Calculated properties

C12H18ClIrO (space group P-1, no. 2) was studied in r2SCAN meta-GGA, where its r2SCAN gap without the coupling equals 3.01 eV.

Ba2Sr2In2N (space group I41/amd) was studied in r2SCAN meta-GGA, where its field gradient Vzz (Ba) equals -8.71 ×10²¹ V/m², its field gradient's asymmetry (Ba) equals 0.88, its quadrupole coupling size (Ba) equals 49.7 MHz, its highest NQR line (Ba) equals 27.9 MHz, its field gradient Vzz (Sr) equals -16.9 ×10²¹ V/m² and its field gradient's asymmetry (Sr) equals 0.13.

Within r2SCAN meta-GGA, V10Ge6N (space group P-31m, no. 162) is found to have a formation energy of -0.5 eV per atom.

AlZn2RhY4 (space group R-3m, no. 166) was studied in r2SCAN meta-GGA, where its absorption of a small sphere in water (400 to 700 nm) equals 16 μm²/μm³ and its absorption of a small sphere in water (700 to 1350 nm) equals 7.3 μm²/μm³.

InMgF3 (space group Pm-3m, no. 221) was studied in r2SCAN shifted to the HSE06 gap, where its refractive index at long wavelengths equals 1.88, its electronic permittivity equals 3.53, its refractive index at 589 nm equals 1.95, its Abbe number equals 16, its onset of direct absorption at 1 per μm equals 4.07 eV and its calculated onset above band gap equals 0.37 eV.

Within r2SCAN meta-GGA, Cu2SbAs (space group Amm2) is found to have an interband ε2 (0.5 eV) of 81, an interband ε2 (0.75 eV) of 36, an interband ε2 (1 eV) of 25, an interband ε2 (1.25 eV) of 16, an interband ε2 (1.5 eV) of 17 and an interband ε2 (2 eV) of 9.5.

Within r2SCAN+U+rVV10 shifted to the HSE06 gap, MoRb2Cl6 (space group R-3m, no. 166) is found to have a refractive index at 589 nm (across c) of 2.04 and a refractive index at 589 nm (along c) of 2.00.

Within r2SCAN meta-GGA, ordered In0.5Al0.5 (space group P2_1/m, no. 11) is found to have a plasma frequency of 10.16 eV, a rms Fermi velocity of 14.5 ×10⁵ m/s, a resistivity times mean free path of 7.25 ×10⁻¹⁶ Ω m², a lowest plasma frequency of 9.73 eV, a highest plasma frequency of 10.91 eV and a resistivity times mean free path along best axis of 6.25 ×10⁻¹⁶ Ω m².